We ran MACE-MPA-0+D3(BJ) (machine-learned potential) on GaVC₂ in P3m1, no. 156 (-0.75% strain applied along the [0001] axis) and found that its V/N is 11.7 Å³/atom.
We ran DFT-r2SCAN on 4H-silicon carbide (starting from the P63mc structure) and found that its relative energy vs. the Cm polymorph is -302.5 meV atom⁻¹.
We ran DFT-PBEsol on Li₂BiSbO₆ in R3, no. 146 ((0001) in-plane biaxial strain of -0.8%) and found that its V/N is 11.8 Å³/atom.
When Pt₂NI in P4̄m2, no. 115 is calculated with DFT-r2SCAN, the ΔHf is 0.61 eV/atom.